First-principles data

Interstitial Cr at the perfect screw dislocation in Si in Fd-3m (Burgers vector 1/2⟨110⟩, line along ⟨110⟩, core structure: glide set, reconstructed with a double period, one defect per 15.4 Å of line) was studied in HSE06 on r2SCAN geometries (remark: not checked against measurements), where its thermodynamically stable defect charge state at the core, midgap Fermi level equals 1 e, its stable q (bulk site, E_F − E_V = E_g/2) equals 1 e and its Fermi level above the bulk VBM at which the defect at the core changes between charge states +1 and 0 equals 0.71 eV. A surface O atom (bonded to Al, and to Si of the adsorbate; accepting an H bond from O; 0.4 Å below the adsorbate-free surface's top heavy atom) beside reacted SiMeCl3 (split into CH3Cl2Si (on O) and Cl (with no bond to the surface)) on a-Al₂O₃ with OH coverage of 7.2 nm⁻² (coverage 0.90 per nm²) was studied in r2SCAN ΔSCF on r2SCAN+rVV10 geometries (remark: its lab check passed, but had no case like this; one small patch, and a learned potential made the glass; the surface is metastable, as it has a lower form; other products may be lower), where its O 1s core ionization energy (relative to the vacuum level of the surface with no adsorbate, calibrated using one experimental peak) equals 536.69 eV, its XPS chemical shift of O 1s from the substrate component equals 0.65 eV, its O 1s initial-state shift vs. the substrate line equals 0.44 eV and its final-state contribution to the O 1s core-level shift relative to the substrate peak equals 0.21 eV. Within r2SCAN+rVV10, the Mo adatom on pseudomorphic 2 ML Ru/Rh(111) (remark: not checked against measurements; the slab's magnetism may be an artefact; the added element's arrangement is assumed) is found to have a lowest hopping diffusion barrier of 0.632 eV. Within a collision-limit estimate on ωB97M(2)//PBE0-D3(BJ), the gas-phase reaction [Cd(OtBu)2]2 → 2 Cd(OtBu)2 (remark: not checked against measurements) is found to have a log10 of an upper bound on the high-pressure rate constant in s⁻¹ at 200 °C of 1.6, a log10 of an upper bound on the high-pressure rate constant in s⁻¹ at 300 °C of 5.0 and a log10 of an upper bound on the high-pressure rate constant in s⁻¹ at 400 °C of 7.3. A Si atom (bonded to 3 N, and to Ni of the surface) of intact adsorbed SiH(NMe2)3 on pristine NiSi(010) in the Pnma setting with b as the smallest lattice parameter (coverage 0.89 per nm²) was studied in r2SCAN on r2SCAN+rVV10 geometries (remark: the thin slab distorts; the surface is metastable, as it has a lower form; at best metastable, as a reacted form is lower), where its atoms-in-molecules (AIM) charge on Si in the ground state equals 2.58 e, its q_Bader(Si) with the core hole (hole charge included) equals 2.01 e and its change in adsorbate Bader electron population from the ground state to the core-hole state (overestimates electron transfer) equals 1.06. Within PBEsol, the band of the antisymmetric Si-O stretch of O bonded to C and Si (mixed with the skeletal bend at Si bonded to C and three O; one mode per cell) at the reacting site after the step O-H* + SiPh(OMe)3 → O-SiPh(OMe)2* + MeOH on SiO₂(101) (α-cristobalite, 4.9 single silanols/nm²) (1.6 nm² cell) (remark: such values missed their lab check in r2SCAN+rVV10; the product may have lower forms) is found to have a harmonic frequency of 781 1/cm. tetragonal (P42/nmc) Hf0.5Zr0.5O2 with Sc on 12.5% of the cation sites and compensating vacancies on 3.12% of the O sites (stress-free, one quasi-random Hf14Zr14Sc4O62 cell) was studied in HSE06 (remark: not checked against measurements), where its shortest lattice parameter of the pseudocubic cell equals 5.063 Å, its intermediate edge length of the pseudocubic cell equals 5.066 Å and its longest edge of the pseudocubic cell equals 5.142 Å. Within PBE0-D3(BJ), gaseous In(CH2SiMe3)Cl2 is found to have a molecular dipole moment of 4.35 D, a highest occupied molecular orbital (HOMO) energy of -8.10 eV, a calculated E_gap (HOMO-LUMO) of 6.43 eV, a ZPE of 366.4 kJ mol⁻¹, a standard absolute molar entropy, 298 K of 509 J/(mol K) and a harmonic wavenumber of the strongest infrared band of 865 1/cm.